DFT results

Q: What does N12 give for Si substituting for Al in Cs2AlF5 [P4/mmm] (1 in 4)?
A: The energy of substitution is 4.3 eV.

Q: What does B3LYP give for H6Cu3ZnO6Cl2 [P-3m1]?
A: The calculated max. energy gap near EF is 3.640 eV, the calculated occupied-unoccupied gap is 3.640 eV and the largest on-site spin moment is 0.741 μ_B.

Task: estimate the SCAN+rVV10 result for a sheet of Ga6Te2Se3S [Cm] (1 layer) (remark: doubtful).
Answer: VBM depth below vacuum 5.7 eV

Task: estimate the OFR2 result for Co8Al3B [P422] (remark: doubtful: it includes the strain energy of another functional's geometry).
Answer: formation enthalpy 0.0 eV atom⁻¹